formula	space group	theory	result
Zr2TiNiPd3As4	Pm	DFT-r2SCAN	4d-projected local density of states at the Fermi level per eV per zirconium atom 0.21; 3d-projected local density of states at the Fermi level per eV per titanium atom 0.37; 3d-projected local density of states at the Fermi level per eV per nickel atom 0.15; 4d-projected local density of states at the Fermi level per eV per palladium atom 0.080; 4s-projected local density of states at the Fermi level per eV per arsenic atom 0.004; 4p-projected local density of states at the Fermi level per eV per arsenic atom 0.072
K3CeSn2Se6	C2/m	r2SCAN+rVV10	5d-projected local density of states at the Fermi level per eV per cerium atom 0.26; 4f-projected local density of states at the Fermi level per eV per cerium atom 1.83; 5s-projected local density of states at the Fermi level per eV per tin atom 0.76; 5p-projected local density of states at the Fermi level per eV per tin atom 0.017; 4p-projected local density of states at the Fermi level per eV per selenium atom 0.47
Ca5LaTl6	Cmmm	DFT-r2SCAN	3d-projected local density of states at the Fermi level per eV per calcium atom 0.30; 5d-projected local density of states at the Fermi level per eV per lanthanum atom 0.83; 4f-projected local density of states at the Fermi level per eV per lanthanum atom 0.12; 6s-projected local density of states at the Fermi level per eV per thallium atom 0.046; 6p-projected local density of states at the Fermi level per eV per thallium atom 0.50
BaPdAg2In	Imm2	DFT-r2SCAN	5d-projected local density of states at the Fermi level per eV per barium atom 0.59; 4d-projected local density of states at the Fermi level per eV per palladium atom 0.21; 4d-projected local density of states at the Fermi level per eV per silver atom 0.046; 5s-projected local density of states at the Fermi level per eV per indium atom 0.077; 5p-projected local density of states at the Fermi level per eV per indium atom 0.81
Y12Cu6Al	Im-3	DFT-r2SCAN	4d-projected local density of states at the Fermi level per eV per yttrium atom 0.55; 3d-projected local density of states at the Fermi level per eV per copper atom 0.074; 3p-projected local density of states at the Fermi level per eV per aluminum atom 0.18
LaPd6Zn	P4/mmm	DFT-r2SCAN	5d-projected local density of states at the Fermi level per eV per lanthanum atom 0.53; 4f-projected local density of states at the Fermi level per eV per lanthanum atom 0.039; 4d-projected local density of states at the Fermi level per eV per palladium atom 0.68; 3d-projected local density of states at the Fermi level per eV per zinc atom 0.011
Sc3RuAg2	P4/mmm	DFT-r2SCAN	3d-projected local density of states at the Fermi level per eV per scandium atom 0.66; 4d-projected local density of states at the Fermi level per eV per ruthenium atom 0.21; 4d-projected local density of states at the Fermi level per eV per silver atom 0.062
Y4FeAg	C2/c	DFT-r2SCAN	4d-projected local density of states at the Fermi level per eV per yttrium atom 0.92; 3d-projected local density of states at the Fermi level per eV per iron atom 0.94; 4d-projected local density of states at the Fermi level per eV per silver atom 0.058
Y3Zn4Sn2	C2/m	DFT-r2SCAN	4d-projected local density of states at the Fermi level per eV per yttrium atom 0.70; 3d-projected local density of states at the Fermi level per eV per zinc atom 0.008; 5s-projected local density of states at the Fermi level per eV per tin atom 0.005; 5p-projected local density of states at the Fermi level per eV per tin atom 0.15
Cu2InS3	Cc	DFT-r2SCAN	3d-projected local density of states at the Fermi level per eV per copper atom 0.65; 5s-projected local density of states at the Fermi level per eV per indium atom 0.012; 5p-projected local density of states at the Fermi level per eV per indium atom 0.042; 3p-projected local density of states at the Fermi level per eV per sulfur atom 0.49
Mg2Co5P3	Cmc21	DFT-r2SCAN	3d-projected local density of states at the Fermi level per eV per cobalt atom 0.42; 3p-projected local density of states at the Fermi level per eV per phosphorus atom 0.16
Eu2Tl3In	P3m1	DFT-r2SCAN	5d-projected local density of states at the Fermi level per eV per europium atom 0.20; 4f-projected local density of states at the Fermi level per eV per europium atom 0.10; 6s-projected local density of states at the Fermi level per eV per thallium atom 0.032; 6p-projected local density of states at the Fermi level per eV per thallium atom 0.10; 5s-projected local density of states at the Fermi level per eV per indium atom 0.028; 5p-projected local density of states at the Fermi level per eV per indium atom 0.11